## ordered NiGe0.5Si0.5 (P21/c)
WC results
density of states within about 0.4 eV of the Fermi level: 0.310 states/eV per atom

## HfNbS4, sheet, -2% biaxial strain in its plane
DFT-PBE results
work function: 5.4 eV